VNbO5 (P4/nmm) was studied in TPSS (remark: doubtful), where its mean electron effective mass equals 1.41 electron masses.
Within DFT-HSE06, FrCrTe2 (R-3m) is found to have a mean electron effective mass of 0.23 electron masses.
MoSbF6 (R-3) was studied in mBJ, where its mean electron effective mass equals 0.92 electron masses.
C8H6Se2 (P21/c) was studied in rVV10 (remark: doubtful: two programs disagree under rVV10), where its mean electron effective mass equals 2.36 electron masses.
Within DFT-PBEsol, ZnS (P3m1) is found to have a mean electron effective mass of 0.17 electron masses. As measured, ZnS (hexagonal (C6v)) has an electron mass of 0.28 m_e (single crystal).
Within DFT-r2SCAN, Sc2GaF9 (P-3m1) (uniaxially strained by -1.2% along [0001]) (remark: doubtful: two programs disagree under PBEsol) is found to have a mean electron effective mass of 4.37 electron masses.
Within DFT-r2SCAN, Ta4Os2NiPdSn4 (I-4) (+3% biaxial strain in (001), no Poisson relaxation) is found to have a mean electron effective mass of 0.79 electron masses.
C22H14N2 (P21/c) (at p = 4 GPa) was studied in HSE06+D3, where its mean electron effective mass equals 1.10 electron masses.
Within DFT-r2SCAN, Na3RuF7 (Cm) (remark: doubtful) is found to have a mean electron effective mass of 8.43 electron masses.
Within WC, B-Ta2O5 (C2/c) is found to have a mean electron effective mass of 1.70 electron masses.
Within r2SCAN+rVV10, HgMnCl6 (C2/m) is found to have a mean electron effective mass of 2.08 electron masses.
rhombohedral S (R-3) (at p = 1.5 GPa) was studied in DFT (LDA) (remark: doubtful), where its mean electron effective mass equals 0.42 electron masses.